Calculated properties

| compound | space group | case | method | result |
|---|---|---|---|---|
| alpha-aluminum(III) oxide | R-3c | Re_Al | DFT-r2SCAN | nearest-neighbor Re-O distance (charge state +4) 1.81 Å; off-centre displacement of the Re atom at charge +4 0.07 Å; nearest-neighbor Re-O distance (charge state +3) 1.83 Å; off-centre displacement of the Re atom at charge +3 0.05 Å; nearest-neighbor Re-O distance (charge state +2) 1.91 Å; off-centre displacement of the Re atom at charge +2 0.03 Å |
| polar orthorhombic hafnium(IV) oxide | Pca21 | Re_Hf | DFT-HSE06 | nearest-neighbor Re-O distance (charge state 0) 1.99 Å; off-centre displacement of the Re atom at charge 0 0.27 Å; nearest-neighbor Re-O distance (charge state -1) 2.01 Å; off-centre displacement of the Re atom at charge -1 0.42 Å; nearest-neighbor Re-O distance (charge state -2) 2.07 Å; off-centre displacement of the Re atom at charge -2 0.55 Å |